DFT results

clean NiAl(110), surface Ni atom (bonded to 6 Al and 3 Ni, and to C of the adsorbate; 0.1 Å below the adsorbate-free surface's top heavy atom; one of 2 alike) beside reacted Cr(CO)6 (split into C5CrO5 (on Al and Ni) and CO (on Ni)), surface concentration Γ = 1.08 nm⁻² / r²SCAN+rVV10 (remark: other products may be lower) / min. Ni-Al bond distance 2.36 Å / largest bonded Ni–Al distance 2.62 Å / shortest Ni–Ni bond length 2.63 Å / longest Ni–Ni bond length 2.86 Å / nickel–carbon bond distance to the adsorbate 1.86 Å